DFT results

Ga2AlP3 (Imm2) by LDA => crystal density 3.635 g/cm^3, mean distance to the closest neighbouring atom 2.338 Å
PtCoCu2 (R3m) by PBEsol => crystal density 12.86 g/cm^3, mean distance to the closest neighbouring atom 2.523 Å, a-axis lattice constant 2.616 Å, c-axis lattice parameter 24.90 Å, mean Co-site bond distance (CN = 12) 2.583 Å
AuCu2Br3 (P3m1) by PBEsol => crystal density 6.628 g/cm^3, mean distance to the closest neighbouring atom 2.411 Å, a-axis lattice constant 3.955 Å, c-axis lattice parameter 20.86 Å, d_avg (Br site to first-shell neighbours) 2.433 Å
ThCr2Si2-type LaCo2P2 (I4/mmm), spins ferromagnetic by PBEsol => crystal density 6.843 g/cm^3, mean distance to the closest neighbouring atom 2.377 Å
TiPdSi2 (P4/mmm) by PBE => crystal density 6.092 g/cm^3, mean distance to the closest neighbouring atom 2.682 Å, a-axis lattice constant 4.020 Å, c-axis lattice parameter 3.550 Å, mean Pd-site bond distance (CN = 12) 2.735 Å
AuAg2Bi (P-6m2) by PBEsol => crystal density 12.63 g/cm^3, mean distance to the closest neighbouring atom 2.874 Å, a-axis lattice constant 3.203 Å, c-axis lattice parameter 9.199 Å, mean Bi-site bond distance (CN = 12) 3.158 Å
Al2PAs (Cc) by PBEsol => crystal density 3.058 g/cm^3, mean distance to the closest neighbouring atom 2.394 Å, a-axis lattice constant 13.67 Å, b-axis length 7.891 Å, c-axis lattice parameter 6.830 Å, conventional unit cell angle β 109.5 degrees
In3GaS4 (P3m1) by PBE+D3(BJ) => crystal density 4.519 g/cm^3, mean distance to the closest neighbouring atom 2.489 Å, a-axis lattice constant 3.802 Å, c-axis lattice parameter 15.92 Å, mean S-site bond distance (CN = 3) 2.489 Å
Ru4GeSi (P-6m2) by PBEsol => crystal density 10.47 g/cm^3, mean distance to the closest neighbouring atom 2.477 Å, a-axis lattice constant 4.198 Å, c-axis lattice parameter 5.248 Å, d_avg (Ru site to first-shell neighbours) 2.682 Å
Ca3SnI8 (P3m1) by rev-vdW-DF2 => crystal density 4.311 g/cm^3, mean distance to the closest neighbouring atom 3.149 Å, a-axis lattice constant 4.469 Å, c-axis lattice parameter 27.94 Å, mean Ca-site bond distance (CN = 6) 3.132 Å
InBr (Pm-3m) by PBEsol => crystal density 5.584 g/cm^3, mean distance to the closest neighbouring atom 3.350 Å, a-axis lattice constant 3.869 Å, mean In-site bond distance (CN = 8) 3.350 Å; vs lab value: InBr (orthorhombic, Cmcm): density 4.96 g/cm³ (298 K)
rhombohedral FeF3 (R-3c), +3% biaxial strain in the (0001) plane by PBE => crystal density 3.149 g/cm^3, mean distance to the closest neighbouring atom 1.952 Å; vs lab value: unstrained FeF3 (R-3c): density 3.5 g/cm³